RPBE//r²SCAN+rVV10 run on 3.6 F atoms nm⁻² on initially bare CoSi2(111) ending in a Si-Co-Si trilayer, reaction HF(g) → F(surface) + 1/2 H2(g), 1.10 nm² surface cell (remark: not checked against measurements) finished: mean reaction energy (from zero up to this coverage) = -0.97 eV
HISS run on N on O's site near the interface of amorphous HfO2 on amorphous InGaZn4O7, 2.8 Å into the amorphous HfO2 from interface 2, at a site bonded to 3 Hf + 1 Zn, Fermi level at the VBM of amorphous InGaZn4O7, against N2 molecules and O2 molecules (remark: one site in one model; not converged with the cell's size; not checked against measurements) finished: formation energy (charge 0) = 5.40 eV, formation energy (charge -1) = 7.65 eV